Computed values

With r2SCAN, we obtain for Ca1 Mg1 Rb2 Sb2 (space group P-4m2) (remark: doubtful) a directionally averaged hole effective mass (harmonic mean) of 0.893 m0.